DFT (r2SCAN) run on BaIrTeO6 in P312 finished: opposite-spin valence band edge below the VBM = 0.22 eV, energy separation between the spin-up and spin-down conduction band minima = 1.77 eV
r2SCAN+U run on AcNiTcO₆ in P312, No. 149 finished: opposite-spin valence band edge below the VBM = 0.50 eV, energy separation between the spin-up and spin-down conduction band minima = 0.14 eV
r2SCAN+rVV10 run on HgNpSnCl₆ in P312, No. 149 finished: opposite-spin valence band edge below the VBM = 0.17 eV, energy separation between the spin-up and spin-down conduction band minima = 0.54 eV
DFT (r2SCAN) run on Li₂ZnRhF₈ in Cmmm, No. 65 finished: opposite-spin valence band edge below the VBM = 0.16 eV, energy separation between the spin-up and spin-down conduction band minima = 2.03 eV
r2SCAN+U run on Ba₂NpCmO₆ in C2/m, No. 12 finished: opposite-spin valence band edge below the VBM = 1.65 eV, energy separation between the spin-up and spin-down conduction band minima = 0.68 eV
r2SCAN+rVV10 run on C22H24N2NiO8 in P-1 finished: opposite-spin valence band edge below the VBM = 0.21 eV, energy separation between the spin-up and spin-down conduction band minima = 0.02 eV
r2SCAN+U run on SrSnVF₆ in P-31c, No. 163 finished: opposite-spin valence band edge below the VBM = 2.33 eV, energy separation between the spin-up and spin-down conduction band minima = 0.03 eV
r2SCAN+rVV10 run on Rb₂HgUCl₆ in P2₁/m, No. 11 finished: opposite-spin valence band edge below the VBM = 0.96 eV, energy separation between the spin-up and spin-down conduction band minima = 0.81 eV
DFT (r2SCAN) run on BaEu₂Si₃O₁₀ in P2₁/m, No. 11 finished: opposite-spin valence band edge below the VBM = 0.47 eV, energy separation between the spin-up and spin-down conduction band minima = 3.77 eV
r2SCAN+U run on Mn₅Cr₃O₁₆ in Cm, No. 8 finished: opposite-spin valence band edge below the VBM = 1.08 eV, energy separation between the spin-up and spin-down conduction band minima = 1.48 eV
r2SCAN+U run on U₂Np₃O₁₀ in P-1, No. 2 finished: opposite-spin valence band edge below the VBM = 2.48 eV, energy separation between the spin-up and spin-down conduction band minima = 0.90 eV
r2SCAN+rVV10 run on Cs₂EuNb₆Br₁₈ in R-3, No. 148 finished: opposite-spin valence band edge below the VBM = 1.11 eV, energy separation between the spin-up and spin-down conduction band minima = 0.02 eV
r2SCAN+U+rVV10 run on C₄H₁₄Br₂N₂NiO₆ in P2₁/c, No. 14 finished: opposite-spin valence band edge below the VBM = 0.24 eV, energy separation between the spin-up and spin-down conduction band minima = 0.35 eV
r2SCAN+U run on K2Co3F8 in C2/m finished: opposite-spin valence band edge below the VBM = 0.68 eV, energy separation between the spin-up and spin-down conduction band minima = 0.28 eV
DFT (r2SCAN) run on Mn₂InCr₃Se₈ in R-3m, No. 166 finished: opposite-spin valence band edge below the VBM = 0.89 eV, energy separation between the spin-up and spin-down conduction band minima = 0.14 eV
r2SCAN+rVV10 run on Cs₃NaNp₃S₈ in R-3m, No. 166 finished: opposite-spin valence band edge below the VBM = 0.04 eV, energy separation between the spin-up and spin-down conduction band minima = 0.12 eV